| Crystal | Space group | Case | Functional | Remark | Kink formation energy [meV] | Mean distance between thermal kinks (estimated at 25 °C for independent kinks) [nm] | Mean distance between thermal kinks (estimated at 200 °C for independent kinks) [nm] | Mean distance between thermal kinks (estimated at 400 °C for independent kinks) [nm] |
|---|---|---|---|---|---|---|---|---|
| cubic Ni | Fm-3m, no. 225 | kink in the close-packed A ledge with a square microfacet on the (111) surface plane, derived from the unreconstructed high-index (659) face with one kink every 8.6 Å and 8.1 Å wide terraces | LDA on rescaled PBEsol geometries | the same calculation in r2SCAN+rVV10 missed its lab check | 200 | 300 | 17 | 4.1 |
| cubic Rh | Fm-3m, no. 225 | kink in the close-packed A ledge with a square microfacet on the (111) surface plane, derived from the unreconstructed high-index (659) face with one kink every 9.3 Å and 8.8 Å wide terraces | PBEsol | the same calculation in r2SCAN+rVV10 missed its lab check; not converged with the slab's thickness or the k-mesh | 225 | 860 | 34 | 6.7 |
| Ti | P63/mmc | kink in the close-packed steps (A and B in turn) on the (0001) surface, unreconstructed, from the vicinal (-1 3 -2 18) surface with kinks 7.2 Å apart and terraces 9.0 Å wide, mean of the A and B steps | r2SCAN+rVV10 on rescaled PBEsol geometries | this method missed its lab check; not converged with the slab's thickness or the k-mesh; run without spin, though a magnetic state lies lower | 90 | 5.2 | 1.6 | 0.98 |
| cubic Co | Fm-3m, no. 225 | kink in the close-packed A ledge with a square microfacet on the (111) surface plane, derived from the unreconstructed high-index (9 7 13) face with one kink every 6.1 Å and 8.2 Å wide terraces | RPBE on rescaled PBEsol geometries | the same calculation in r2SCAN+rVV10 missed its lab check | 148 | 40 | 4.9 | 1.8 |